Calculated properties

harmonic transition-state theory on r2SCAN+rVV10//rev-vdW-DF2 predicts that the dissociation of adsorbed CH3C(O)2N into adsorbed CH3C(O)O and N on Cu(111) (remark: the same calculation in rev-vdW-DF2 missed its lab check on barriers) has a log10 of the forward rate constant in s⁻¹ (200 °C) of 9.9, a log10 of the forward rate constant in s⁻¹ (300 °C) of 10.5, a log10 of the forward rate constant in s⁻¹ (400 °C) of 11.0 and a log10 of the backward rate constant in s⁻¹ (300 °C, per site at unit coverages) of 1.8.
harmonic transition-state theory on rev-vdW-DF2 predicts that *CCHCHCHCC + *O → *CCCHCHCC + *OH on Mo(321) (remark: this method missed its lab check on barriers) has a log10 of the forward rate constant in s⁻¹ (200 °C, per site at unit coverages) of -3.0, a log10 of the forward rate constant in s⁻¹ (300 °C, per site at unit coverages) of -0.1, a log10 of the forward rate constant in s⁻¹ (400 °C, per site at unit coverages) of 1.8 and a log10 of the backward rate constant in s⁻¹ (300 °C, per site at unit coverages) of 4.6.
harmonic transition-state theory on rev-vdW-DF2 predicts that the surface reaction RhCl(PF3)2(ads) + BH2(ads) → Rh(PF3)2(ads) + BH2Cl(ads) on Rh(211) (remark: this method missed its lab check on barriers; a bond is so stretched that an adsorbate may be little more than its pieces; the barrier may be far too high, as the path may not begin at the reactant's lowest pose; the path may not begin at the reactant's pose; only an estimate, as no saddle converged; further bonds break past the saddle) has a log10 of the forward rate constant in s⁻¹ (200 °C, per site at unit coverages) of 3.7, a log10 of the forward rate constant in s⁻¹ (300 °C, per site at unit coverages) of 5.2 and a log10 of the forward rate constant in s⁻¹ (400 °C, per site at unit coverages) of 6.2.
harmonic transition-state theory on rev-vdW-DF2 gives the reaction SiClF3* → SiF3* + Cl* on Si-terminated C49-TiSi2(021) (axes a < c < b) (remark: this method missed its lab check on barriers; the saddle is mainly another motion than the bond's breaking) a log10 of the forward rate constant in s⁻¹ (200 °C) of 7.9, a log10 of the forward rate constant in s⁻¹ (300 °C) of 8.6, a log10 of the forward rate constant in s⁻¹ (400 °C) of 9.1, a log10 of the backward rate constant in s⁻¹ (300 °C, per site at unit coverages) of -0.4 and a log10 of the reaction probability per collision from the gas (300 °C) of -5.3.
harmonic transition-state theory on RPBE//rev-vdW-DF2 predicts that the reaction C2H6* → C2H5* + H* on Ru(0001) (remark: the reactant is unbound in this method, so this means little) has a log10 of the forward rate constant in s⁻¹ (200 °C) of 4.4, a log10 of the forward rate constant in s⁻¹ (300 °C) of 5.8 and a log10 of the forward rate constant in s⁻¹ (400 °C) of 6.8.
harmonic transition-state theory on r2SCAN+rVV10//rev-vdW-DF2 gives the reaction Ta(N(CH3)2)2N* + H* → Ta(N(CH3)2)N* + HN(CH3)2* on N-terminated ε-TaN(10-11) (remark: the same calculation in rev-vdW-DF2 missed its lab check on barriers; the saddle is only one stage's, and another may be higher; DFT didn't follow the whole path) a log10 of the forward rate constant in s⁻¹ (200 °C, per site at unit coverages) of -12.9, a log10 of the forward rate constant in s⁻¹ (300 °C, per site at unit coverages) of -8.3, a log10 of the forward rate constant in s⁻¹ (400 °C, per site at unit coverages) of -5.0 and a log10 of the backward rate constant in s⁻¹ (300 °C, per site at unit coverages) of 3.8.
harmonic transition-state theory on RPBE//rev-vdW-DF2 predicts that the reaction Pt(acac)* → Pt* + acac* on Si-terminated PtSi(011) (axes b < a < c) (acac: acetylacetonate) has a log10 of the forward rate constant in s⁻¹ (200 °C) of 7.6, a log10 of the forward rate constant in s⁻¹ (300 °C) of 8.6, a log10 of the forward rate constant in s⁻¹ (400 °C) of 9.3 and a log10 of the backward rate constant in s⁻¹ (300 °C, per site at unit coverages) of 9.3.
harmonic transition-state theory on r2SCAN+rVV10//rev-vdW-DF2 gives the dissociation of adsorbed AlH3Cl into adsorbed AlH2Cl and H on Ir(111) (remark: the same calculation in rev-vdW-DF2 missed its lab check on barriers; a bond is so stretched that an adsorbate may be little more than its pieces; no saddle was found on the path) a log10 of the forward rate constant in s⁻¹ (200 °C) of 11.8, a log10 of the forward rate constant in s⁻¹ (300 °C) of 12.1, a log10 of the forward rate constant in s⁻¹ (400 °C) of 12.3 and a log10 of the backward rate constant in s⁻¹ (300 °C, per site at unit coverages) of 12.5.